* gas-phase ion-pair dissociation e⁻ + SF4Br → SF3Br⁺ + F⁻ + e⁻: ωB97M-V//ωB97X-D3(BJ) (remark: not checked against measurements; a species has a lower, rearranged form; the neutral has a lower form) 0 K thermochemical threshold energy 7.73 eV